Relaxed structures from a DFT study of a neutral In atom on Si's site in clean Si(001)-2×1, with its top layer of As

They can include metastable forms and reference structures, such as a clean host or a free molecule. Learned potentials proposed many of the starting structures, and made any amorphous part.

A slab (As16H32InSi207, net moment 1 μB), relaxed in r2SCAN+rVV10 with the first 64 atoms held:
256
Lattice="15.3748 0 0 0 15.3748 0 0 0 32.5" pbc="T T F"
H 1.133 1.922 6
H 2.711 1.922 6
H 4.977 1.922 6
H 6.554 1.922 6
H 8.82 1.922 6
H 10.398 1.922 6
H 12.664 1.922 6
H 14.242 1.922 6
H 1.133 5.766 6
H 2.711 5.766 6
H 4.977 5.766 6
H 6.554 5.766 6
H 8.82 5.766 6
H 10.398 5.766 6
H 12.664 5.766 6
H 14.242 5.766 6
H 1.133 9.609 6
H 2.711 9.609 6
H 4.977 9.609 6
H 6.554 9.609 6
H 8.82 9.609 6
H 10.398 9.609 6
H 12.664 9.609 6
H 14.242 9.609 6
H 1.133 13.453 6
H 2.711 13.453 6
H 4.977 13.453 6
H 6.554 13.453 6
H 8.82 13.453 6
H 10.398 13.453 6
H 12.664 13.453 6
H 14.242 13.453 6
Si 0 1.922 6.968
Si 3.844 1.922 6.968
Si 7.687 1.922 6.968
Si 11.531 1.922 6.968
Si 0 5.766 6.968
Si 3.844 5.766 6.968
Si 7.687 5.766 6.968
Si 11.531 5.766 6.968
Si 0 9.609 6.968
Si 3.844 9.609 6.968
Si 7.687 9.609 6.968
Si 11.531 9.609 6.968
Si 0 13.453 6.968
Si 3.844 13.453 6.968
Si 7.687 13.453 6.968
Si 11.531 13.453 6.968
Si 0 0 8.327
Si 3.844 0 8.327
Si 7.687 0 8.327
Si 11.531 0 8.327
Si 0 3.844 8.327
Si 3.844 3.844 8.327
Si 7.687 3.844 8.327
Si 11.531 3.844 8.327
Si 0 7.687 8.327
Si 3.844 7.687 8.327
Si 7.687 7.687 8.327
Si 11.531 7.687 8.327
Si 0 11.531 8.327
Si 3.844 11.531 8.327
Si 7.687 11.531 8.327
Si 11.531 11.531 8.327
Si 1.922 0 9.681
Si 5.766 0 9.688
Si 9.609 0 9.68
Si 13.452 0.001 9.688
Si 1.922 3.844 9.68
Si 5.766 3.844 9.688
Si 9.609 3.844 9.68
Si 13.453 3.844 9.688
Si 1.922 7.687 9.68
Si 5.766 7.687 9.688
Si 9.609 7.687 9.68
Si 13.453 7.687 9.689
Si 1.922 11.531 9.681
Si 5.766 11.531 9.688
Si 9.609 11.531 9.68
Si 13.452 11.531 9.688
Si 1.923 1.922 11.036
Si 9.609 1.922 11.034
Si 1.923 5.765 11.035
Si 9.609 5.766 11.034
Si 1.923 9.609 11.036
Si 9.609 9.609 11.035
Si 1.923 13.453 11.036
Si 5.767 13.453 11.05
Si 9.608 13.453 11.034
Si 13.45 13.453 11.049
Si 5.767 1.922 11.05
Si 13.453 1.922 11.051
Si 5.766 5.766 11.05
Si 13.452 5.766 11.05
Si 5.767 9.609 11.05
Si 13.453 9.609 11.051
Si 0.009 1.923 12.402
Si 3.836 1.923 12.401
Si 7.697 1.923 12.402
Si 11.521 1.923 12.401
Si 0.009 5.765 12.4
Si 3.836 5.766 12.401
Si 7.697 5.765 12.402
Si 11.521 5.766 12.401
Si 0.009 9.608 12.402
Si 3.836 9.609 12.402
Si 7.697 9.608 12.402
Si 11.521 9.609 12.402
Si 0.007 13.453 12.398
Si 3.837 13.453 12.402
Si 7.697 13.453 12.401
Si 11.519 13.453 12.401
Si 0.013 -0.001 13.757
Si 3.834 0.001 13.76
Si 7.702 0 13.76
Si 11.514 0.001 13.76
Si 0.014 3.845 13.761
Si 3.832 3.844 13.761
Si 7.702 3.844 13.762
Si 11.515 3.845 13.761
Si 0.014 7.685 13.761
Si 3.831 7.687 13.761
Si 7.702 7.686 13.762
Si 11.515 7.687 13.761
Si 0.014 11.532 13.757
Si 3.834 11.531 13.76
Si 7.703 11.531 13.76
Si 11.514 11.531 13.76
Si 5.77 0.002 15.092
Si 13.45 0.002 15.085
Si 1.923 3.844 15.148
Si 5.767 3.845 15.092
Si 13.45 3.846 15.09
Si 1.923 7.686 15.148
Si 5.767 7.686 15.092
Si 13.45 7.685 15.09
Si 1.924 11.534 15.143
Si 5.77 11.53 15.093
Si 13.452 11.532 15.085
Si 1.923 15.371 15.142
Si 9.608 0.002 15.151
Si 9.608 3.845 15.153
Si 9.608 7.686 15.152
Si 9.608 11.53 15.152
Si 5.769 1.924 16.44
Si 13.449 1.924 16.433
Si 5.766 5.765 16.442
Si 13.449 5.765 16.442
Si 5.769 9.607 16.439
Si 13.452 9.609 16.431
Si 5.772 13.454 16.438
Si 13.458 13.454 16.429
Si 1.918 1.916 16.51
Si 9.605 1.924 16.525
Si 1.924 5.765 16.522
Si 9.606 5.766 16.527
Si 1.92 9.612 16.511
Si 9.606 9.607 16.525
Si 1.934 13.453 16.518
Si 9.61 13.454 16.521
Si 3.881 1.911 17.825
Si 11.572 1.926 17.839
Si 15.329 1.918 17.827
Si 3.889 5.763 17.842
Si 7.642 5.765 17.848
Si 15.33 5.765 17.837
Si 3.883 9.613 17.827
Si 7.643 9.601 17.849
Si 11.577 9.609 17.835
Si 15.33 9.612 17.828
Si 3.9 13.452 17.843
Si 7.647 13.455 17.843
Si 11.582 13.456 17.828
Si 15.34 13.454 17.825
Si 7.643 1.931 17.851
Si 11.569 5.765 17.85
Si 3.921 0.002 19.201
Si 7.63 0.005 19.203
Si 11.605 0.001 19.189
Si 3.895 3.825 19.182
Si 11.588 3.844 19.212
Si 15.302 3.836 19.187
Si 7.612 3.853 19.22
Si 3.901 7.699 19.187
Si 7.613 7.68 19.216
Si 11.596 7.691 19.205
Si 15.305 7.693 19.187
Si 3.921 11.526 19.199
Si 7.63 11.529 19.199
Si 11.61 11.534 19.183
Si 15.325 11.535 19.184
Si 15.323 15.372 19.185
Si 9.623 0.011 20.419
Si 1.91 3.834 20.412
Si 1.913 7.693 20.412
Si 9.604 7.695 20.445
Si 1.932 11.531 20.419
Si 9.627 11.538 20.409
Si 1.931 15.373 20.42
Si 9.596 3.855 20.46
Si 5.778 0.008 20.697
Si 5.731 3.831 20.681
Si 13.455 3.842 20.686
Si 5.74 7.686 20.686
Si 13.458 7.686 20.686
Si 5.778 11.521 20.694
Si 13.471 11.539 20.665
Si 13.468 15.37 20.667
Si 1.933 1.919 21.724
Si 9.63 1.92 21.746
Si 1.856 5.763 21.7
Si 9.708 5.786 21.745
Si 1.936 9.61 21.722
Si 9.645 9.628 21.727
Si 1.936 13.452 21.724
Si 9.63 13.458 21.71
Si 5.794 1.927 22.125
Si 13.476 1.908 22.079
Si 5.616 5.756 22.054
Si 13.459 5.763 22.099
Si 5.789 9.598 22.117
Si 13.484 9.624 22.074
Si 5.778 13.449 22.092
Si 13.471 13.454 22.082
Si 0.187 1.914 23.247
Si 11.398 1.902 23.249
Si 3.574 5.76 23.22
Si 0.191 9.616 23.247
Si 11.407 9.643 23.238
Si 7.886 13.445 23.233
Si 0.19 13.452 23.248
Si 11.376 13.458 23.238
Si 3.676 1.922 23.255
Si 7.909 1.868 23.306
Si 0.155 5.763 23.253
Si 11.411 5.76 23.297
Si 3.677 9.606 23.256
Si 7.913 9.664 23.277
Si 3.68 13.451 23.253
In 7.731 5.66 23.485
As 3.205 -0.001 24.68
As 0.629 3.838 24.675
As 3.177 3.85 24.668
As 11.027 3.794 24.711
As 0.631 7.69 24.672
As 3.179 7.675 24.666
As 11.027 7.743 24.689
As 8.529 7.859 24.728
As 0.654 11.532 24.678
As 3.206 11.529 24.68
As 10.92 11.55 24.675
As 8.363 11.572 24.676
As 8.353 15.313 24.678
As 0.653 15.371 24.678
As 10.912 15.36 24.68
As 8.516 3.584 24.879

A slab (As16H32InSi207, net moment 1 μB), relaxed in r2SCAN+rVV10 with the first 64 atoms held:
256
Lattice="15.3748 0 0 0 15.3748 0 0 0 32.5" pbc="T T F"
H 1.133 1.922 6
H 2.711 1.922 6
H 4.977 1.922 6
H 6.554 1.922 6
H 8.82 1.922 6
H 10.398 1.922 6
H 12.664 1.922 6
H 14.242 1.922 6
H 1.133 5.766 6
H 2.711 5.766 6
H 4.977 5.766 6
H 6.554 5.766 6
H 8.82 5.766 6
H 10.398 5.766 6
H 12.664 5.766 6
H 14.242 5.766 6
H 1.133 9.609 6
H 2.711 9.609 6
H 4.977 9.609 6
H 6.554 9.609 6
H 8.82 9.609 6
H 10.398 9.609 6
H 12.664 9.609 6
H 14.242 9.609 6
H 1.133 13.453 6
H 2.711 13.453 6
H 4.977 13.453 6
H 6.554 13.453 6
H 8.82 13.453 6
H 10.398 13.453 6
H 12.664 13.453 6
H 14.242 13.453 6
Si 0 1.922 6.968
Si 3.844 1.922 6.968
Si 7.687 1.922 6.968
Si 11.531 1.922 6.968
Si 0 5.766 6.968
Si 3.844 5.766 6.968
Si 7.687 5.766 6.968
Si 11.531 5.766 6.968
Si 0 9.609 6.968
Si 3.844 9.609 6.968
Si 7.687 9.609 6.968
Si 11.531 9.609 6.968
Si 0 13.453 6.968
Si 3.844 13.453 6.968
Si 7.687 13.453 6.968
Si 11.531 13.453 6.968
Si 0 0 8.327
Si 3.844 0 8.327
Si 7.687 0 8.327
Si 11.531 0 8.327
Si 0 3.844 8.327
Si 3.844 3.844 8.327
Si 7.687 3.844 8.327
Si 11.531 3.844 8.327
Si 0 7.687 8.327
Si 3.844 7.687 8.327
Si 7.687 7.687 8.327
Si 11.531 7.687 8.327
Si 0 11.531 8.327
Si 3.844 11.531 8.327
Si 7.687 11.531 8.327
Si 11.531 11.531 8.327
Si 1.922 0 9.681
Si 5.766 0 9.688
Si 9.609 0 9.68
Si 13.452 0.001 9.688
Si 1.922 3.844 9.68
Si 5.766 3.844 9.688
Si 9.609 3.844 9.68
Si 13.453 3.844 9.689
Si 1.922 7.687 9.68
Si 5.766 7.687 9.688
Si 9.609 7.687 9.68
Si 13.453 7.688 9.688
Si 1.922 11.531 9.681
Si 5.766 11.531 9.688
Si 9.609 11.531 9.68
Si 13.453 11.531 9.688
Si 1.923 1.922 11.036
Si 9.609 1.922 11.035
Si 1.923 5.766 11.035
Si 9.609 5.766 11.034
Si 1.923 9.608 11.036
Si 9.609 9.609 11.035
Si 1.923 13.453 11.036
Si 5.767 13.453 11.05
Si 9.608 13.453 11.034
Si 13.45 13.453 11.049
Si 5.767 1.922 11.05
Si 13.453 1.922 11.051
Si 5.766 5.766 11.05
Si 13.452 5.766 11.05
Si 5.767 9.609 11.05
Si 13.453 9.609 11.051
Si 0.009 1.923 12.402
Si 3.836 1.923 12.402
Si 7.697 1.923 12.402
Si 11.521 1.923 12.402
Si 0.009 5.766 12.401
Si 3.836 5.766 12.401
Si 7.697 5.766 12.402
Si 11.521 5.766 12.401
Si 0.009 9.608 12.402
Si 3.836 9.608 12.401
Si 7.697 9.608 12.402
Si 11.521 9.609 12.402
Si 0.006 13.453 12.398
Si 3.837 13.453 12.402
Si 7.697 13.453 12.401
Si 11.519 13.453 12.401
Si 0.014 -0.001 13.758
Si 3.834 0.001 13.76
Si 7.703 0 13.76
Si 11.514 0 13.76
Si 0.014 3.846 13.761
Si 3.832 3.845 13.761
Si 7.702 3.845 13.762
Si 11.515 3.845 13.761
Si 0.014 7.686 13.761
Si 3.831 7.687 13.761
Si 7.702 7.687 13.762
Si 11.515 7.687 13.761
Si 0.013 11.532 13.757
Si 3.834 11.53 13.76
Si 7.703 11.531 13.76
Si 11.514 11.531 13.76
Si 5.77 0.001 15.092
Si 13.451 -0.001 15.085
Si 1.923 3.846 15.148
Si 5.767 3.845 15.092
Si 13.45 3.847 15.09
Si 1.923 7.687 15.148
Si 5.767 7.686 15.092
Si 13.45 7.685 15.09
Si 1.923 11.535 15.142
Si 5.77 11.53 15.092
Si 13.451 11.529 15.086
Si 1.924 15.372 15.143
Si 9.608 0.001 15.152
Si 9.608 3.845 15.152
Si 9.608 7.686 15.153
Si 9.608 11.529 15.151
Si 5.769 1.924 16.439
Si 13.452 1.922 16.431
Si 5.766 5.766 16.442
Si 13.449 5.766 16.443
Si 5.769 9.607 16.44
Si 13.449 9.607 16.434
Si 5.773 13.452 16.438
Si 13.459 13.452 16.43
Si 1.92 1.919 16.511
Si 9.607 1.924 16.525
Si 1.924 5.766 16.521
Si 9.607 5.766 16.527
Si 1.918 9.615 16.51
Si 9.605 9.607 16.525
Si 1.934 13.453 16.518
Si 9.611 13.453 16.521
Si 3.883 1.917 17.827
Si 7.643 1.93 17.848
Si 11.576 1.923 17.836
Si 15.33 1.92 17.828
Si 3.889 5.768 17.842
Si 7.642 5.766 17.847
Si 15.331 5.767 17.837
Si 3.881 9.62 17.825
Si 11.572 9.605 17.84
Si 15.329 9.613 17.828
Si 3.9 13.454 17.843
Si 7.647 13.452 17.843
Si 11.582 13.45 17.829
Si 15.341 13.453 17.825
Si 11.569 5.766 17.85
Si 7.643 9.601 17.85
Si 3.921 0.005 19.199
Si 7.63 0.003 19.2
Si 3.901 3.832 19.186
Si 11.597 3.841 19.206
Si 15.306 3.838 19.187
Si 7.614 3.852 19.216
Si 3.896 7.706 19.183
Si 7.612 7.679 19.218
Si 11.589 7.687 19.212
Si 15.303 7.695 19.187
Si 3.921 11.529 19.201
Si 7.63 11.527 19.203
Si 11.605 11.53 19.189
Si 15.324 11.534 19.186
Si 11.61 15.373 19.184
Si 15.326 15.371 19.184
Si 1.933 0 20.419
Si 1.914 3.838 20.412
Si 9.603 3.837 20.446
Si 1.911 7.697 20.412
Si 1.932 11.533 20.42
Si 9.623 11.522 20.419
Si 9.627 15.369 20.41
Si 9.595 7.678 20.459
Si 5.778 0.01 20.694
Si 5.74 3.844 20.686
Si 13.459 3.845 20.687
Si 5.733 7.7 20.681
Si 13.457 7.689 20.687
Si 5.778 11.524 20.697
Si 13.469 11.536 20.667
Si 13.472 15.367 20.665
Si 1.936 1.921 21.722
Si 9.645 1.904 21.729
Si 9.714 5.748 21.743
Si 1.857 5.768 21.7
Si 1.934 9.613 21.724
Si 9.631 9.613 21.745
Si 9.63 13.45 21.711
Si 1.936 13.454 21.724
Si 5.791 1.933 22.117
Si 13.485 1.907 22.074
Si 5.62 5.773 22.053
Si 13.46 5.768 22.099
Si 5.795 9.604 22.124
Si 13.478 9.623 22.08
Si 5.779 13.456 22.092
Si 13.472 13.452 22.082
Si 0.192 1.916 23.247
Si 11.407 1.89 23.24
Si 3.577 5.771 23.219
Si 0.189 9.617 23.248
Si 11.399 9.63 23.248
Si 11.376 13.449 23.238
Si 0.19 13.454 23.248
Si 7.886 13.461 23.233
Si 3.678 1.925 23.255
Si 7.913 1.869 23.278
Si 0.157 5.769 23.253
Si 11.414 5.768 23.299
Si 3.677 9.609 23.255
Si 7.91 9.664 23.304
Si 3.681 13.454 23.253
In 7.733 5.855 23.488
As 0.655 -0.001 24.678
As 3.207 0.002 24.68
As 8.53 3.665 24.742
As 0.632 3.841 24.673
As 11.029 3.788 24.694
As 3.181 3.856 24.665
As 0.631 7.694 24.675
As 3.179 7.681 24.668
As 11.029 7.737 24.71
As 0.654 11.535 24.679
As 3.206 11.533 24.68
As 10.913 11.547 24.68
As 8.354 11.592 24.677
As 8.362 15.333 24.676
As 10.92 15.358 24.676
As 8.519 7.941 24.868

A slab (As16H32InSi207, net moment 1 μB), relaxed in r2SCAN+rVV10 with the first 64 atoms held:
256
Lattice="15.3748 0 0 0 15.3748 0 0 0 32.5" pbc="T T F"
H 1.133 1.922 6
H 2.711 1.922 6
H 4.977 1.922 6
H 6.554 1.922 6
H 8.82 1.922 6
H 10.398 1.922 6
H 12.664 1.922 6
H 14.242 1.922 6
H 1.133 5.766 6
H 2.711 5.766 6
H 4.977 5.766 6
H 6.554 5.766 6
H 8.82 5.766 6
H 10.398 5.766 6
H 12.664 5.766 6
H 14.242 5.766 6
H 1.133 9.609 6
H 2.711 9.609 6
H 4.977 9.609 6
H 6.554 9.609 6
H 8.82 9.609 6
H 10.398 9.609 6
H 12.664 9.609 6
H 14.242 9.609 6
H 1.133 13.453 6
H 2.711 13.453 6
H 4.977 13.453 6
H 6.554 13.453 6
H 8.82 13.453 6
H 10.398 13.453 6
H 12.664 13.453 6
H 14.242 13.453 6
Si 0 1.922 6.968
Si 3.844 1.922 6.968
Si 7.687 1.922 6.968
Si 11.531 1.922 6.968
Si 0 5.766 6.968
Si 3.844 5.766 6.968
Si 7.687 5.766 6.968
Si 11.531 5.766 6.968
Si 0 9.609 6.968
Si 3.844 9.609 6.968
Si 7.687 9.609 6.968
Si 11.531 9.609 6.968
Si 0 13.453 6.968
Si 3.844 13.453 6.968
Si 7.687 13.453 6.968
Si 11.531 13.453 6.968
Si 0 0 8.327
Si 3.844 0 8.327
Si 7.687 0 8.327
Si 11.531 0 8.327
Si 0 3.844 8.327
Si 3.844 3.844 8.327
Si 7.687 3.844 8.327
Si 11.531 3.844 8.327
Si 0 7.687 8.327
Si 3.844 7.687 8.327
Si 7.687 7.687 8.327
Si 11.531 7.687 8.327
Si 0 11.531 8.327
Si 3.844 11.531 8.327
Si 7.687 11.531 8.327
Si 11.531 11.531 8.327
Si 1.922 0 9.681
Si 5.766 0 9.688
Si 9.609 0 9.68
Si 13.452 0.001 9.688
Si 1.922 3.844 9.68
Si 5.766 3.844 9.688
Si 9.609 3.844 9.68
Si 13.453 3.844 9.689
Si 1.922 7.687 9.68
Si 5.766 7.687 9.688
Si 9.609 7.687 9.68
Si 13.453 7.687 9.689
Si 1.922 11.531 9.681
Si 5.766 11.531 9.688
Si 9.609 11.531 9.68
Si 13.453 11.531 9.688
Si 1.923 1.922 11.036
Si 9.609 1.922 11.035
Si 1.923 5.765 11.035
Si 9.609 5.766 11.034
Si 1.923 9.608 11.036
Si 9.609 9.609 11.035
Si 1.923 13.453 11.036
Si 5.767 13.453 11.05
Si 9.608 13.453 11.034
Si 13.45 13.453 11.049
Si 5.767 1.922 11.05
Si 13.453 1.922 11.051
Si 5.766 5.766 11.05
Si 13.452 5.766 11.05
Si 5.767 9.609 11.05
Si 13.453 9.609 11.051
Si 0.009 1.923 12.402
Si 3.836 1.923 12.402
Si 7.697 1.923 12.402
Si 11.521 1.923 12.402
Si 0.009 5.766 12.401
Si 3.836 5.766 12.401
Si 7.697 5.766 12.402
Si 11.521 5.766 12.401
Si 0.009 9.608 12.402
Si 3.836 9.609 12.402
Si 7.697 9.608 12.402
Si 11.521 9.609 12.402
Si 0.006 13.453 12.398
Si 3.837 13.453 12.401
Si 7.697 13.453 12.401
Si 11.519 13.453 12.401
Si 0.014 -0.001 13.758
Si 3.834 0.001 13.76
Si 7.703 0 13.76
Si 11.514 0 13.76
Si 0.014 3.846 13.761
Si 3.832 3.845 13.761
Si 7.702 3.845 13.762
Si 11.515 3.845 13.761
Si 0.014 7.686 13.761
Si 3.831 7.687 13.761
Si 7.702 7.687 13.762
Si 11.515 7.687 13.761
Si 0.014 11.532 13.757
Si 3.834 11.531 13.76
Si 7.703 11.531 13.76
Si 11.514 11.531 13.76
Si 5.77 0.001 15.092
Si 13.451 0 15.086
Si 1.923 3.845 15.148
Si 5.767 3.845 15.092
Si 13.45 3.846 15.091
Si 1.923 7.687 15.148
Si 5.767 7.686 15.092
Si 13.45 7.685 15.091
Si 1.924 11.535 15.142
Si 5.77 11.53 15.092
Si 13.451 11.531 15.086
Si 1.924 15.372 15.142
Si 9.608 0.002 15.152
Si 9.608 3.845 15.152
Si 9.608 7.686 15.152
Si 9.608 11.53 15.151
Si 5.769 1.924 16.44
Si 13.451 1.923 16.433
Si 5.766 5.766 16.441
Si 13.449 5.766 16.443
Si 5.769 9.607 16.44
Si 13.451 9.608 16.433
Si 5.773 13.453 16.438
Si 13.459 13.453 16.43
Si 1.92 1.917 16.51
Si 9.606 1.924 16.525
Si 1.924 5.766 16.521
Si 9.606 5.766 16.527
Si 1.919 9.614 16.51
Si 9.606 9.607 16.525
Si 1.934 13.453 16.518
Si 9.611 13.453 16.521
Si 3.882 1.915 17.826
Si 7.643 1.93 17.849
Si 11.574 1.924 17.838
Si 15.33 1.919 17.828
Si 3.889 5.766 17.842
Si 7.642 5.766 17.847
Si 15.331 5.766 17.837
Si 3.882 9.617 17.826
Si 7.643 9.601 17.849
Si 11.574 9.607 17.838
Si 15.33 9.613 17.828
Si 3.9 13.453 17.843
Si 7.648 13.453 17.843
Si 11.582 13.453 17.829
Si 15.341 13.453 17.825
Si 11.568 5.766 17.851
Si 3.921 0.004 19.2
Si 7.63 0.004 19.202
Si 11.608 -0.001 19.187
Si 3.898 3.829 19.184
Si 11.594 3.843 19.209
Si 15.305 3.837 19.187
Si 7.612 3.852 19.216
Si 3.898 7.703 19.184
Si 7.612 7.679 19.217
Si 11.593 7.689 19.209
Si 15.304 7.694 19.187
Si 3.921 11.528 19.2
Si 7.63 11.528 19.202
Si 11.607 11.532 19.187
Si 15.325 11.534 19.185
Si 15.325 15.371 19.185
Si 1.932 -0.001 20.419
Si 9.625 0.001 20.414
Si 1.913 3.836 20.412
Si 1.913 7.695 20.412
Si 1.932 11.532 20.419
Si 9.625 11.529 20.415
Si 9.598 3.843 20.452
Si 9.597 7.688 20.453
Si 5.778 0.009 20.695
Si 5.736 3.838 20.683
Si 13.458 3.843 20.687
Si 5.736 7.694 20.683
Si 13.458 7.688 20.687
Si 5.778 11.522 20.696
Si 13.47 11.537 20.667
Si 13.471 15.368 20.666
Si 1.936 1.92 21.723
Si 9.638 1.911 21.738
Si 1.859 5.766 21.7
Si 9.72 5.765 21.738
Si 1.935 9.611 21.723
Si 9.637 9.62 21.739
Si 1.936 13.453 21.724
Si 9.63 13.453 21.711
Si 5.793 1.931 22.121
Si 13.481 1.908 22.077
Si 5.623 5.766 22.052
Si 13.461 5.766 22.099
Si 5.794 9.601 22.121
Si 13.481 9.624 22.078
Si 5.779 13.453 22.092
Si 13.471 13.453 22.082
Si 0.191 1.915 23.247
Si 11.403 1.896 23.244
Si 3.579 5.766 23.219
Si 0.19 9.617 23.247
Si 11.403 9.635 23.245
Si 0.19 13.453 23.248
Si 7.886 13.454 23.234
Si 11.376 13.453 23.239
Si 3.678 1.924 23.255
Si 7.912 1.871 23.292
Si 0.159 5.766 23.253
Si 11.415 5.766 23.299
Si 3.678 9.608 23.255
Si 7.911 9.662 23.294
Si 3.681 13.453 23.253
In 7.736 5.772 23.491
As 3.207 0 24.68
As 0.633 3.84 24.674
As 11.029 3.791 24.701
As 3.181 3.853 24.666
As 0.632 7.692 24.674
As 3.181 7.679 24.666
As 11.028 7.74 24.702
As 0.654 11.534 24.679
As 3.207 11.531 24.68
As 10.916 11.548 24.679
As 8.356 11.583 24.676
As 8.357 15.325 24.676
As 0.655 15.373 24.678
As 10.916 15.359 24.678
As 8.522 3.63 24.806
As 8.521 7.907 24.815
